## Co3Ni3P2As4 [Cm], neutral Co-on-P antisite (next to 3 Co and 2 Ni), 24-atom cell, from the pure elements
DFT-PBEsol results
energy of formation: 2.4 eV

## ordered RuCl₁.₅Br₁.₅ [Pm, monoclinic], neutral Br antisite on the Cl site (site 5 of 6), 32-atom cell, from the pure elements
DFT-PBE results
remark: doubtful: it includes the strain energy of another functional's geometry
energy of formation: 0.3 eV